C8H2O4Cl4 (space group P21/c) was studied in r2SCAN+rVV10, where its band gap pressure coefficient equals -330 meV/GPa, its theoretical volumetric deformation potential of the energy gap equals 3.96 eV, its theoretical hydrostatic deformation potential of the lowest direct gap (dE/d ln V) equals 2.60 eV and its B equals 12.0 GPa. ordered Sc0.125Ga0.875N (space group Cm, No. 8) was studied in r²SCAN, where its band gap pressure coefficient equals 37.0 meV/GPa, its theoretical volumetric deformation potential of the energy gap equals -6.93 eV and its B equals 187 GPa.